DFT results

Compound & Symmetry & Case & Theory & Isotropic HFCC of titanium-47 [MHz] & ⁴⁷Ti anisotropic hyperfine coupling b (A∥ = a + 2b) [MHz] & ⁴⁷Ti quadrupolar coupling constant [MHz] & ηQ & net unpaired spin inside the atomic Voronoi polyhedron [electrons] & s-orbital spin population in the atom's PAW sphere [electrons] \\
\hline
anatase TiO2 & I41/amd & Ge on Ti's site, charge +1, spin 1/2, about Cs symmetry, nucleus: Ti with 6 O at 1.83 to 2.09 Å, 2.09 Å from the atom with the most spin & HSE06 & 2.81 & -0.19 & 22.7 & 0.07 & -0.022 & -0.001 \\